Computed values

Compound; Symmetry; System; Method; Remark; Result
reaction Co(iPr-amd)2(g) + 5 SiH2Cl2(g) → CoSi2(s) + 3 SiCl2(g) + 6 C2H2(g) + 4 HCN(g) + 12 H2(g) + 4 HCl(g); -; iPr-amd: N,N'-diisopropylacetamidinate; r2SCAN+rVV10//rev-vdW-DF2; this method missed its lab check, putting depositions too far uphill; "electronic reaction energy ΔEr 34.18 eV; free energy of reaction, ΔGr, at 200 °C and a partial pressure of 1 bar for each gas 15.33 eV; free energy of reaction, ΔGr, at 300 °C and a partial pressure of 1 bar for each gas 12.07 eV; free energy of reaction, ΔGr, at 400 °C and a partial pressure of 1 bar for each gas 8.78 eV"
(110)-oriented tungsten with 10.6 × 10¹⁴ hydrogen atoms/cm² added to its bare surface; -; recoil ejection of WH from the surface, kick along the outward normal to the group WH as a whole with ligands that it shared with its neighbours, which has 10 W-W, 2 W-H and 2 H-W bonds to the surface and whose W lies 1.06 Å below the highest atom, 0.85 nm² cell at 0 K, one trajectory after a recoil of 11.46 eV, the departing fragment being the kicked atoms with any ligands that hung on them, less any that have broken away; r2SCAN molecular dynamics; -; "maximum backward pull on the departing fragment 4.27 eV/Å; rise of the leaving fragment at the point of greatest force pulling it back 0.68 Å"
Be atom occupying an Ta site in amorphous TaB2; -; mean over sites; r2SCAN; "not checked against measurements; a learned potential made the glass; some hops end in hardly any well; some hops differ from the host atom's; only 2 sites gave a value; sites were chosen for an easy hop of the host's atom"; vacancy-hop activation energy relative to Ta self-diffusion (migration barrier difference minus binding energy) -0.85 eV
the reaction Ru(tmm)(CO)3* → Ru(CO)3* + tmm* on Al/Ru-terminated RuAl(110); -; tmm: trimethylenemethane; harmonic transition-state theory on RPBE//rev-vdW-DF2; "a pose with a barely broken bond is lower; DFT didn't follow the whole path"; "log10 kf(200 °C) in s⁻¹ 9.8; log10 kf(300 °C) in s⁻¹ 10.3; log10 kf(400 °C) in s⁻¹ 10.7"
wurtzite gallium mononitride; -; vacant gallium site complexed with a silicon dopant on a gallium site, charge 0, C1 symmetry, local vibrational mode: the 2nd highest of 7, mostly of atoms other than the defect's Si; r2SCAN; "the ground state's spin is unsure; may lie within the host's longitudinal optical band"; "isotopic shift Δν in the harmonic approximation (³⁰Si relative to ²⁸Si at the Si atom of the defect) -2.0 cm-1; change in harmonic vibrational frequency upon ¹⁵N labeling of one ¹⁴N located 1.80 Å from the Si of the defect -5.8 cm-1"
cubic scandium trialuminide (Al3Sc); No. 221; Sc vacancy at the antiphase boundary on (111), with a shift of 1/2[1-10], relative to its site in the bulk; r2SCAN (VASP); not checked against measurements; "site energy at 1.2 Å from the fault center with 11 Al and 1 Sc neighbors 0.003 eV; site energy ΔE for 12-fold Al coordination, 3.5 Å from the central plane of the planar defect 0.047 eV; site energy ΔE for 12-fold Al coordination, 5.9 Å from the central plane of the planar defect 0.094 eV; site energy ΔE for 12-fold Al coordination, 8.3 Å from the central plane of the planar defect -0.016 eV"
P42/nmc-phase HfO2 whose cation sites are 18.8% Pr and whose O sites are 4.69% vacant, the vacancies compensating the dopant; -; stress-free, one quasi-random Hf26Pr6O61 cell; r2SCAN+rVV10; "not checked against measurements; the tetragonal cell is distorted, and is tetragonal only on average; nearer to cubic than to tetragonal"; "smallest pseudocubic lattice constant 5.153 Å; second-longest pseudocubic lattice parameter 5.164 Å; length of the longest pseudocubic cell edge 5.188 Å"
a free-standing (100) film of 7 cation layers cut from rock salt (Fm-3m) MgO; -; 3×3 cell, bare, doped with 1 Ba for Mg per 79 Å² cell, dopants in the second cation layer; r2SCAN on r2SCAN+rVV10 geometries; not checked against measurements; "solution energy (taking up rock-salt BaO and giving off rock-salt MgO) 5.235 eV per Ba; Δ(E_vac,near − E_vac,far) on doping (faces near to and far from the dopants) -0.18 eV"
reactant complex of the gas-phase ligand exchange Sc(N(CH3)2)3 + Si2H6 → ScH(N(CH3)2)2 + CH3N(CH3)SiH2SiH3; -; singlet; ωB97X-D3(BJ); -; "entropy change from the isolated reactants at 298 K and 1 bar -159.6 J/(mol K); d(Sc–Si) of the additional bond between the reactants 3.05 Å; Mayer bond order of the extra scandium–silicon bond connecting the two reactant fragments 0.20; Hirshfeld group charge Q of the atoms originating from the first reactant -0.12 e"
wurtzite AlN; P63mc; Au on Al's site, charge -1, spin 1/2, about C3v symmetry, nucleus: N with 3 Al at 1.86 Å and 1 Au at 2.15 Å, 2.15 Å from the atom with the most spin; r2SCAN on HSE06 geometries; in a test radical the isotropic part was over 25% off the all-electron value; "¹⁴N Fermi contact hyperfine constant 28.6 MHz; ¹⁴N anisotropic hyperfine constant b (A∥ = a + 2b) 15.0 MHz"
amorphous In-Ga-Zn-O (In:Ga:Zn = 3:2:1); -; "O atom (bonded to 3 In; 3.76 Å from the defect) at an O vacancy holding one H (charge -1; as H on metal; the missing O was bonded to 1 In, 2 Ga and 1 Zn; nearest metals Ga at 1.8 Å, In at 1.9 Å, Ga at 2.3 Å, Zn at 2.3 Å and Ga at 3.5 Å)"; LAK on r2SCAN geometries; "such values missed their lab check; a learned potential made the glass; metals trap two of the electrons, and in HSE06 such forms are almost never as stable as charge +1"; ¹⁷O quadrupolar coupling constant C_Q -4.30 MHz
amorphous In-Ga-Zn oxide (In:Ga:Zn = 1:2:1); -; "Ga atom (bonded to 4 O; 3.21 Å from the defect) at interstitial H (charge -1; as H on metal; nearest metals Zn at 1.6 Å, Ga at 1.9 Å, Ga at 3.0 Å, Ga at 3.1 Å and Ga at 3.2 Å)"; r2SCAN; "such values missed their lab check; a learned potential made the glass; usually not the lowest form at this charge"; "⁷¹Ga QCC (C_Q) -10.1 MHz; quadrupolar asymmetry 0.79"
InP (F-43m) at a substitutional C doping level of 3.1×10²⁰ cm⁻³ (In-site dopant fraction x = 1.56%); -; periodic array of neutral dopants, at the undoped r2SCAN+rVV10 lattice, site symmetry 3m; r2SCAN; "not checked against measurements; another form is close in energy, and other methods may prefer it"; "average relative change in lattice parameter for an unconstrained cell -0.284 %; (Δa/a)/N_dopant -9.26 Å³; calculated lattice-strain component of ΔEg upon doping 0.050 eV"
heavily chlorine-doped ZnSe (F-43m, 1.4×10²¹ dopant atoms/cm³ on 6.25% of the selenium sites); -; periodic array of neutral dopants, at the undoped r2SCAN lattice, no spin-orbit coupling; HSE06 on r2SCAN geometries; this method missed its lab check; calculated band gap change of the undoped host at the same electron concentration in a jellium background -0.135 eV
clean GaAs(001)-β2(2×4); -; neutral Si atom on As's site, 2.55 nm² cell; r2SCAN+rVV10; a carrier lies partly on the slab's underside; "mean bond distance from Si in the top atomic layer to neighbouring host atoms 2.40 Å; mean length of the Si atom's bonds to the host (in the third atomic layer (a fourfold site)) 2.41 Å; mean length of the Si atom's bonds to the host (in the third atomic layer (a threefold site next to one anion)) 2.41 Å; d̄_Si-host, fifth atomic layer 2.40 Å; mean length of the Si atom's bonds to the host (in the seventh atomic layer) 2.37 Å"
Co(0001) slab, initially bare, with Cl surface coverage of 6.3 atoms per square nanometre; -; 0.63 nm² cell; r2SCAN+rVV10; from a provisional projection; "mean Cl-Co ICOHP (added Cl bonded to 3 Co, in an hcp hollow) -1.52 eV; mean Cl-Co bond order ICOBI (added Cl bonded to 3 Co, in an hcp hollow) 0.22"
Fe_2 cluster on an h-BN monolayer; -; lowest flat-lying form; r2SCAN+rVV10; -; "shortest Fe-Fe bond length in the cluster 2.13 Å; shortest bond length to surface N 2.12 Å; Q_Bader of the cluster 0.36 e; ms of the cluster (Hirshfeld, net) 6.2 μ_B; cluster/support interaction energy with the isolated cluster kept at its adsorbed geometry (positive for attraction) 0.59 eV"
supported Co cluster of 4 atoms on α-SiO2(101) (cristobalite) with 4.9 single SiOH/nm²; -; lowest form found, unreacted with the surface; HSE06+D3(BJ)//r2SCAN+rVV10; "the same calculation in r2SCAN+rVV10 missed its lab check; may include a change of the surface itself; rests on an intact structure that is metastable against reacting with the surface; the flat form isn't level"; "island binding energy per atom with respect to well-separated adatoms (> 0 if bound) 0.89 eV; cohesive energy per atom of the adsorbed cluster, including its bonding to the surface, vs. free atoms (positive = bound) 1.48 eV; energy cost of dividing into two surface-bound clusters with 2 and 2 atoms 1.12 eV"
reconstructed β-Si3N4(0001) without any termination; -; one impact of a neutral 25 eV N atom, incident along the normal, aimed at a point 0.1 Å from the highest Si atom, on a line that passes 0.10 Å from Si 0.6 Å below the top and 1.66 Å from N at the top, slab at 0 K; r2SCAN molecular dynamics; "not checked against measurements; one trajectory, not a mean"; final number of broken substrate bonds 0.00
cubic aluminium arsenide; -; zinc dopant on an aluminum site, charge -1, atom: As with 3 Al at 2.43 Å and 1 Zn at 2.46 Å, 2.5 Å from the defect; r2SCAN ΔSCF; "such values missed their lab check; one k-point can split like atoms by about 0.3 eV"; "As 3d core-electron binding energy shift (ΔCEBE) relative to the pristine lattice -0.64 eV; initial-state term of ΔEB(As 3d) (defective minus perfect crystal) -0.61 eV; screening contribution to the As 3d binding-energy shift with respect to the pristine crystal -0.03 eV"
amorphous HfO2 on single-layer WSe2; -; "O atom (bonded to 1 H at 0.96 Å and 2 Hf at 2.07 to 2.19 Å; 2.6 Å from the defect's centre; 1.6 Å into the amorphous HfO2 from the interface) at interstitial H (charge -1; 1.2 Å into the amorphous HfO2 from the interface) in a stack"; HSE06 on HSE06+D3(BJ) geometries; one small model of the interface; oxygen partial atomic charge (IAO scheme, ground state) -0.75 e
reaction Mo(acac)3* → Mo(CH3C(O)CC(CH3)O)(acac)2* + H* on Mo(110) precovered with 9.1 O per nm²; -; 1.75 nm² cell, acac: acetylacetonate; harmonic transition-state theory on optB88-vdW//rev-vdW-DF2; "the same calculation in rev-vdW-DF2 missed its lab check on clean surfaces' barriers; the barrier may be too high, as the path starts above the reactants' lowest state; may be too fast, as any rise to the separated fragments isn't counted"; "log10 kf(200 °C) in s⁻¹ 2.2; log10 kf(300 °C) in s⁻¹ 4.1; log10 kf(400 °C) in s⁻¹ 5.5; log10 γ (reaction probability per gas-phase collision with the surface, no blocking by the layer, 300 °C) 0.0"
lone hafnium adatom on suspended monolayer 1H-MoTe2 with a molybdenum monovacancy; -; -; RPBE on r2SCAN+rVV10 geometries; the same calculation in r2SCAN+rVV10 missed its lab check; "depth of the deepest binding site below the free-atom energy (positive if bound) 10.07 eV; energy at the most stable site relative to an adatom on the pristine sheet -8.77 eV"
heterostructure of monolayer ZrSe2 on polar monolayer CuBiP2Se6; -; √3×√3 on 1×1 cells, rotated by 30°, the polar layer strained to fit, as the polar layer's dipole switches from away from ZrSe2 to toward it; rev-vdW-DF2; "not checked against measurements; sensitive to the choice of valence shells"; (E_final − E_initial)/A -0.21 meV/Å^2